Calculated properties

At the PBEsol level, ordered InGaSn0.5Ge0.5Se3 [Amm2, no. 38] shows a mean atomic volume of 23.1 Å³/atom.